DFT results

With r2SCAN+rVV10, we obtain for TiMg3ScSb4 [P3, no. 143] a cell volume per atom of 26 Å^3/atom.
Calculations on KTcPO5 [C2] with HSE06 hybrid DFT yield a cell volume per atom of 13 Å^3/atom.
With r2SCAN meta-GGA, we obtain for Zn5La4P [P-1, no. 2] a cell volume per atom of 25 Å^3/atom.
With r2SCAN+rVV10, we obtain for CrPoI [C2/m] a ρ of 6.96 g/cm³, an energy above the lowest-energy combination of other phases of -29 meV/atom and a cohesive energy (E_coh) of 2.97 eV per atom.
With PBEsol+DMFT at 600 K with U = 6.5 eV, we obtain for GdRuO3 [Pnma] (u: 6.5, double counting: following, bands: pbesol, kelvin: 600) a magnetic-ion share of the DMFT DOS at the gap edge where that share is smaller (0 if gapless or if a wide band sets the gap) of 0.00 %.
With r2SCAN meta-GGA, we obtain for HfYLaSrO6 [P21, no. 4] a magnetic moment of 0.0 Bohr magnetons per atom.
With r2SCAN+rVV10, we obtain for Ac2O2Se [P-3m1, no. 164] a ρ of 8.20 g/cm³, an energy above the lowest-energy combination of other phases of 14 meV/atom and a cohesive energy (E_coh) of 6.61 eV per atom.
Calculations on MnTe2 [P-3m1, no. 164] with r2SCAN meta-GGA yield a calculated energy band gap of 0.0 eV.
With r2SCAN meta-GGA, we obtain for CuYLa2O5 [P-6m2, no. 187] a formation energy of -3.2 eV per atom.
With DFT (PBEsol), we obtain for PtW2Ti2C3 [P63/mmc, no. 194] a shear modulus of elasticity of 127.2 GPa and a Young modulus of 334 GPa.
Calculations on CuCo [P-6m2, no. 187] with r2SCAN meta-GGA yield a magnetic moment of 0.9 Bohr magnetons per atom.
Calculations on AuAgCs2 [Fm-3m, no. 225] with r2SCAN meta-GGA yield a cell volume per atom of 41 Å^3/atom.
Calculations on MoCuO2 [R-3m, no. 166] with r2SCAN+U yield a highest magnetic moment on any atom of 1.77 μ_B, a magnetization of 0.00 T and a lowest energy among non-FM spin configurations, referenced to FM of -38 meV per magnetic atom.
Calculations on the (01-12) surface plane of Pd3CoS [R-3c, no. 167] with r2SCAN meta-GGA yield a surface energy of 1.1 J/m^2.
With r2SCAN meta-GGA, we obtain for Ir5BaB3 [C2, no. 5] a ρ of 13.67 g/cm³, an energy above the lowest-energy combination of other phases of 15 meV/atom, a cohesive energy (E_coh) of 6.64 eV per atom and a density of states at the Fermi level of 0.32 per eV per atom.
Calculations on Ti2Y2CaO7 [Cm, no. 8] with r2SCAN+U yield a shear modulus of elasticity of 60 GPa and a Young modulus of 161 GPa.